Calculated properties

At the HSE06 on r²SCAN geometries level, an In atom (with a share of the trapped electrons; neighbours O at 2.03, 2.11 and 2.18 Å; nearest metal In at 2.72 Å; 3.72 Å from the defect) at interstitial H (charge -1; as a hydroxyl; nearest metals Zn at 2.6 Å, Zn at 2.6 Å, In at 2.7 Å, Ga at 2.8 Å and Ga at 3.1 Å) in low-density non-crystalline InGaZnO4 (mass density 4.75 g/cm³) (remark: such values missed their lab check, which had only other elements; a learned potential made the glass; metals trap two of the electrons, and in HSE06 such forms are almost never as stable as charge +1) shows a ¹¹⁵In NMR quadrupolar coupling parameter C_Q of -349 MHz and a quadrupolar asymmetry parameter η_Q of 0.22.